First-principles data

Task: estimate the HSE06 result for NaCaSeCl in R3m, rhombohedral (fixed NaSrSeCl cell).
Answer: calculated smallest direct gap 3.613 eV

Task: estimate the HSE06 result for LuY2N3 in Imm2.
Answer: formation energy -1.57 eV/atom

Task: estimate the HSE06 result for V3Se2 in I4/mmm, tetragonal (remark: doubtful: it includes the strain energy of another functional's geometry).
Answer: formation energy -0.63 eV/atom

Task: estimate the HSE06 result for Ta2MoNi in P4/mmm, tetragonal.
Answer: formation energy -0.15 eV/atom

Q: What does r2SCAN give for CuHgTlTe3 in Cm?
A: The lowest optical phonon at the zone centre (negative if imaginary) is 25.04 cm⁻¹, the mean lattice thermal conductivity at 300 K is 1.698 W/(m K) and the mean lattice thermal conductivity at 300 K with a single isotope of each element is 1.703 W/(m K).

Task: estimate the HSE06 result for SrCa2SSe2 in Immm, orthorhombic (remark: doubtful).
Answer: mean electron effective mass 0.39 m_e

Q: What does PBEsol give for MgScMn2Al in I-4m2?
A: The density is 4.148 g/cm³ and the mean distance from Sc to its 16 nearest neighbours is 3.121 Å.

Task: estimate the PBEsol result for AlPSe4 in I-4, tetragonal.
Answer: volume 25.4 Å³/atom

Q: What does HSE06 give for Rh2MgIn in P4/mmm, tetragonal?
A: The density of states within about 0.2 eV of the Fermi level is 0.269 states/eV per atom, the mean Fermi velocity is 7.715 10⁵ m/s, the shear modulus (Hill average) is 82.56 GPa, the Young's modulus (Hill average) is 208.9 GPa, the elastic constant C11 is 239.8 GPa and the elastic constant C12 is 102.7 GPa.

Q: What does rev-vdW-DF2 give for Hg2SeTe in P3m1 (+0.75% uniaxial strain along [1-100])?
A: The volume is 33.7 Å³/atom.

Task: estimate the PET-MAD-S 1.6 (machine-learned potential) result for Cs2Rb3KAt6 in Cm, monoclinic.
Answer: formation energy -1.57 eV/atom

Task: estimate the N12 result for AgAlSiS4 in I-4, tetragonal.
Answer: calculated smallest direct gap 3.421 eV

Task: estimate the MACE-MPA-0 (machine-learned potential) result for Ti2Pt2Ni2InAl in P-4m2 (at 3 GPa).
Answer: volume 14.7 Å³/atom

Task: estimate the HSE06 result for Zr3Rh2PdAl3 in P-62m.
Answer: calculated band gap 0.00 eV

Q: What does WC give for SrLa in P4/nmm, tetragonal (fixed CaLa cell)?
A: The density of states within about 0.2 eV of the Fermi level is 1.170 states/eV per atom.

Q: What does MACE-MPA-0 (machine-learned potential) give for hexagonal WSi2 in P6222, hexagonal (under uniaxial strain of +1% in the [1-100] direction, other dimensions fixed)?
A: The energy relative to the unstrained cell is 2.314 meV/atom and the uniaxial stress, positive in tension is 5.469 GPa.

Q: What does PET-MAD-S 1.6 (machine-learned potential) give for In2YSi2 in I4/mmm, tetragonal (remark: without LO-TO splitting)?
A: The highest zone-center phonon frequency is 426 cm-1.

Q: What does PET-OMAD-S (machine-learned potential) give for CaCu2Au3 in P6/mmm, hexagonal?
A: The shear modulus (Hill average) is 42.81 GPa, the Young's modulus (Hill average) is 114.1 GPa, the elastic constant C11 is 164.0 GPa, the elastic constant C12 is 85.66 GPa, the elastic constant C13 is 83.01 GPa and the elastic constant C33 is 190.2 GPa.

Task: estimate the PET-OMat-S (machine-learned potential) result for Ti4Fe in I4/m, tetragonal.
Answer: lowest optical phonon at the zone centre (negative if imaginary) 65.00 cm⁻¹

Q: What does HSE06+D3(BJ) give for Sn3TeS2Se3 in P3m1, trigonal (fixed Pt3TeS2Se3 cell) (remark: doubtful: it relaxed to a cell whose proportions differ from the given one's by over 8%)?
A: The calculated band gap is 0.00 eV.

Task: estimate the PET-OMat-S (machine-learned potential) result for TiNiPd2 in P4/mmm, tetragonal.
Answer: lowest optical phonon at the zone centre (negative if imaginary) 122.0 cm⁻¹

Task: estimate the PET-OMAD-S (machine-learned potential) result for NbSi5Mo2Ru4 in I4/mmm, tetragonal.
Answer: lowest optical phonon at the zone centre (negative if imaginary) 100.5 cm⁻¹

Task: estimate the BLYP result for Cu2CdGeSeSTe2 in Cm, monoclinic (remark: doubtful: it includes the strain energy of another functional's geometry).
Answer: formation energy -0.25 eV/atom

Q: What does vdW-DF3-opt2 give for Hf2ReS3Te3 in P3m1, trigonal?
A: The formation energy is -0.82 eV/atom.